Computed values

amorphous InGaZnO4, Ga atom (neighbours O at 1.85, 1.85 and 1.88 Å; nearest metal Ga at 2.78 Å; 1.86 Å from the defect) with the most spin in its sphere at an O vacancy holding one H (charge 0; as H on metal; the missing O was bonded to 1 Ga and 2 Zn; nearest metals Zn at 1.8 Å, Ga at 1.9 Å, Zn at 2.0 Å, Zn at 2.7 Å and Zn at 3.3 Å) by HSE06 on r2SCAN geometries (remark: a learned potential made the glass; it may ionize in a larger cell; this form is never the stable one in HSE06) => s contribution to the local spin moment in the PAW sphere 0.132 electrons, n$_{p}$↑ − n$_{p}$↓ within the atomic PAW sphere 0.126 electrons, d-projected spin population within the atomic PAW sphere 0.007 electrons